Formula & Symmetry & System & Functional & Result \\
\hline
HfN$_3$Zr$_2$ & #164 & - & r2SCAN meta-GGA & computed band gap 0.00 eV \\
Br$_2$O$_5$Sb$_4$ & #14 & holes & r2SCAN + spin-orbit coupling & Seebeck coefficient at 900 K (doping 1e+18 per cm³) 703 μV/K; Seebeck coefficient at 900 K (doping 1e+19 per cm³) 505 μV/K; Seebeck coefficient at 900 K (doping 1e+20 per cm³) 313 μV/K; Seebeck coefficient at 900 K (doping 1e+21 per cm³) 144 μV/K \\